zincblende BeO with 8.33% Zn cation substitution, relaxed lattice parameters and positions (zero stress), one Be44Zn4O48 SQS, no configurational averaging
functional: r2SCAN+rVV10
mean Bader charge of Be: 1.76 e
mean Bader charge of Zn: 1.28 e
mean Bader charge of O: -1.72 e